First-principles data

CuAg3Cd2Si2Te8 (C2) | DFT (PBEsol) | volume: 29.7 Å³/atom
rhombohedral BFO (R3c, rhombohedral), Ga_Fe, 1 of 8 replaced | PBEsol+DMFT | largest lasting moment of a d shell in the paramagnet: 4.693 μB | largest instantaneous moment of a d shell: 4.721 μB
MnNi2, (001) film, about 11 Å thick ({100} on the underlying cubic axes), with Pd for the outermost Mn | r2SCAN meta-GGA | density of states within about 0.2 eV of the Fermi level: 0.830 states/eV per atom | spin polarisation near the Fermi level: -58.61 % | largest spin moment on one atom: 3.648 μB
C1 Hf2 Rh6(111) (Fm3̄m, cubic), thickness t = 4.6 Å | HSE12 | calculated band gap: 0.00 eV
Ag1 Ga2 Pt1 Sr1 (P4/nmm, tetragonal) | r²SCAN-L | calculated band gap: 0.00 eV
Ag₃AsS₄ (silver tetrathioarsenate) (Pmn2₁, orthorhombic), (100) face, thickness t = 15.5 Å | HISS | calculated smallest direct gap: 2.686 eV
Rb2TeO2F4, (110) film, about 10 Å thick ({10-10} on the underlying hexagonal axes) | HISS | calculated smallest direct gap: 6.077 eV
CaBi2F8 (I4/mmm), (101) surface, 10.0 Å film | HSE06 hybrid DFT | ionization energy: 8.72 eV
Ga1 Rh4 Sc2 Zn1 (P4/mmm, tetragonal), neutral Sc_Ga, 32-atom cell, chemical potentials of the pure elements | PET-OMAD-S (machine-learned potential) | formation energy: 0.06 eV
As1 O8 P1 Sc2 (Amm2, orthorhombic) | SevenNet-l3i5 (machine-learned potential) | bulk modulus: 80 GPa
C4 Ge1 Si2 Sn1 (I4̄, tetragonal) | DFT (PBEsol) | volume: 12.0 Å³/atom
Sc2 Y1 Zn1 (P4mm, tetragonal), neutral Zn_Sc (13-fold site), 32-atom cell, chemical potentials of the pure elements | OFR2 (remark: doubtful: it includes the strain energy of another functional's geometry) | formation energy: 0.22 eV
CsEuF3 (Pm-3m) | PBEsol+SOC | density of states within about 0.4 eV of the Fermi level: 1.095 states/eV per atom | largest spin moment on one atom: 6.588 μB | largest orbital moment on one atom, in size: 0.252 μB
A15 Mo₃Pt, W_Mo, 1 of 24 replaced | r2SCAN meta-GGA | density of states within about 0.4 eV of the Fermi level: 0.975 states/eV per atom
Ag1 Ge1 P3 Si1 (Cm, monoclinic) | DFT (PBEsol) | density of states within about 0.2 eV of the Fermi level: 0.103 states/eV per atom | shear modulus (Hill average): 35.95 GPa | Young's modulus (Hill average): 94.71 GPa | Poisson's ratio (Hill average): 0.317 | longitudinal speed of sound in a polycrystal: 5.651 km/s | transverse speed of sound in a polycrystal: 2.924 km/s
Al3 Ir1 Pd2 Y3 (P31m, trigonal), neutral Y_Al, 27-site supercell | HSE06 hybrid DFT | density of states within about 0.4 eV of the Fermi level: 0.543 states/eV per atom